Computed values

A (11-20)-oriented surface of CuPt-ordered In<sub>2</sub>SbAs (4.4 Å film) was studied in LDA (remark: doubtful: it includes the strain energy of another functional's geometry), where its specific surface energy equals 0.5 J/m². Within r2SCAN, a (100)-oriented surface of Te<sub>2</sub>Se [C2, monoclinic] (14.4 Å film) (remark: doubtful: it includes the strain energy of another functional's geometry) is found to have a specific surface energy of 0.1 J/m². A (010)-oriented surface of Nb<sub>2</sub>AsP [Imm2, orthorhombic] (6.8 Å film) was studied in CHGNet 0.3.0 (machine-learned potential), where its specific surface energy equals 1.4 J/m². Within PBE, a (110)-oriented surface of CdPdO<sub>2</sub> [Pmna, orthorhombic] (7.0 Å film) is found to have a specific surface energy of 0.9 J/m².